Simulation summary

With DFT-PBE, we obtain for a two-dimensional crystal of MoSTe (-1.5% biaxial strain in its plane) an E_strain of 6.360 meV/atom and an avg. in-plane σ2D (tension > 0) of -2.071 N/m.

Calculations on Cu2InGaS4 (space group I-4) with rSCAN yield a theoretical bandgap of 0.83 eV.

Calculations on MgAl2S2Se2 (space group I4_1md) with DFT (LDA) (remark: doubtful: it includes the strain energy of another functional's geometry) yield a formation enthalpy of -1.15 eV atom⁻¹.

Calculations on NbVC (space group P3m1) with PET-OMat-S (machine-learned potential) yield a formation enthalpy of -0.45 eV atom⁻¹.

With rev-vdW-DF2, we obtain for Pb4SnSe4Te (space group R3m) a mass per unit volume of 7.718 g/cc, an average nearest-neighbor distance of 3.082 Å, a unit cell dimension a of 4.391 Å, a c-axis length of 53.77 Å and an average nearest-neighbor distance at the 3-coordinate Pb site of 3.087 Å.

With PBE+D4, we obtain for Cd2Zn2S3Se (space group P3m1) a theoretical bandgap of 1.16 eV.

Calculations on Cs2HfS3 (space group P2_1/m) (-0.75% uniaxial strain along [001]) with SevenNet-l3i5 (machine-learned potential) yield an E_strain of 0.184 meV/atom and a uniaxial stress (tension positive) of -0.258 GPa.

With PET-OMat-S (machine-learned potential), we obtain for MnFe2CoNi8 (space group P4mm) a V/N of 11.1 Å3/atom.